First-principles data

CuBC₄N₄ (P4̄3m); r²SCAN+rVV10; self-trapped hole level depth 0.85 eV; self-trapping energy of the hole polaron 0.31 eV
raspite (WPbO₄) (P2₁/c); r2SCAN meta-GGA; self-trapped hole level depth 0.77 eV; self-trapping energy of the hole polaron 0.074 eV
In₂Ca₂O₅ (Pnma); r2SCAN meta-GGA; self-trapped hole level depth 0.80 eV; self-trapping energy of the hole polaron 0.11 eV
Mo₂Ba₃O₉ (R3̄c); r2SCAN meta-GGA; self-trapped hole level depth 2.12 eV; self-trapping energy of the hole polaron 0.80 eV; STH level depth on oxygen 2.12 eV
ZnLaCsS₃ (Cmcm); r²SCAN+rVV10; self-trapped hole level depth 0.64 eV; self-trapping energy of the hole polaron 0.19 eV
Na2Ti3O7-type Ti₃Li₂O₇; r2SCAN meta-GGA; self-trapped hole level depth 1.76 eV; self-trapping energy of the hole polaron 0.73 eV; STH level depth on oxygen 1.76 eV
In₅Bi₃Se₁₂ (Ia3̄d); r2SCAN meta-GGA; self-trapped hole level depth 0.73 eV; self-trapping energy of the hole polaron 0.505 eV
HfSi₂O₆ (C2/c); r2SCAN meta-GGA; self-trapped hole level depth 2.38 eV; self-trapping energy of the hole polaron 0.83 eV
Rb3SmF6 (P21/c); r2SCAN meta-GGA; self-trapped hole level depth 5.17 eV; self-trapping energy of the hole polaron 2.09 eV; hole polaron migration barrier 0.137 eV
KSbO₃ (R3̄); r2SCAN meta-GGA; self-trapped hole level depth 2.86 eV; self-trapping energy of the hole polaron 1.15 eV
Sn₂Ga₂O₇ (C2/c); r2SCAN meta-GGA; self-trapped hole level depth 1.94 eV; self-trapping energy of the hole polaron 0.753 eV
ZnMg₄O₅ (C2/m); r2SCAN meta-GGA; self-trapped hole level depth 1.63 eV; self-trapping energy of the hole polaron 0.56 eV
Ba₄NaSb₃O₁₂ (Im3̄m); r²SCAN+rVV10; self-trapped hole level depth 1.46 eV; self-trapping energy of the hole polaron 0.441 eV
VZn₂BiO₆ (P1̄); r2SCAN meta-GGA; self-trapped hole level depth 1.29 eV; self-trapping energy of the hole polaron 0.449 eV
N2S3O5 (P21/c); r²SCAN+rVV10; self-trapped hole level depth 0.73 eV; self-trapping energy of the hole polaron 0.281 eV
Ga₂Sr₃O₆ (I4/mmm); r2SCAN meta-GGA; self-trapped hole level depth 0.86 eV; self-trapping energy of the hole polaron 0.25 eV; STH level depth on oxygen 0.86 eV